{"formula": "trigonal AlGa₄InSb₆", "sg": "P3m1, No. 156", "case": "neutral vacant Ga site (Va_Ga) (site 1 of 4), 36-atom cell", "xc": "r2SCAN", "remark": "doubtful: the moment doesn't fit the electron count, so bands are partly filled on this k-mesh", "theoretical energy gap between occupied and unoccupied states [eV]": 0.000}